1. TbCo3Ga2 (#191): DFT (r2SCAN) (remark: 4f levels left out) calculated E$_g$ 0.00 eV
2. tetragonal Mg$_5$IrAu (No. 123): DFT (r2SCAN) calculated E$_g$ 0.00 eV
3. orthorhombic CdPd$_2$(PO$_4$)$_2$ (No. 70): hybrid DFT (HSE06) calculated E$_g$ 2.63 eV
4. KHg2RuCl8 (#2): hybrid DFT (HSE06) calculated E$_g$ 2.26 eV
5. YSb2 (Pnma): r2SCAN+rVV10 calculated E$_g$ 0.00 eV
6. Au7GeBi2 (P-4m2): DFT (r2SCAN) calculated E$_g$ 0.00 eV
7. orthorhombic Ba$_3$In$_2$TeO$_9$ (No. 71): hybrid DFT (HSE06) calculated E$_g$ 1.96 eV
8. cubic ScMgPt$_2$ (No. 225): DFT (r2SCAN) calculated E$_g$ 0.00 eV
9. CaSi2O5 (P-1): hybrid DFT (HSE06) calculated E$_g$ 6.94 eV
10. orthorhombic La$_2$OSBr$_2$ (No. 26): hybrid DFT (HSE06) calculated E$_g$ 3.58 eV
11. NaPu2F6 (#139): DFT (r2SCAN) calculated E$_g$ 0.00 eV
12. triclinic C$_{22}$H$_{29}$BO$_4$ (No. 1): hybrid DFT (HSE06) calculated E$_g$ 4.04 eV
13. Ni4Sn (Imma): DFT (r2SCAN) calculated E$_g$ 0.00 eV
14. LuCrOS2 (C2/m): hybrid DFT (HSE06) calculated E$_g$ 1.42 eV
15. orthorhombic Fr$_2$Ag$_2$ZrSe$_4$ (No. 21): r2SCAN+rVV10 calculated E$_g$ 2.17 eV
16. AgBiNiF6 (P-31c): hybrid DFT (HSE06) calculated E$_g$ 4.52 eV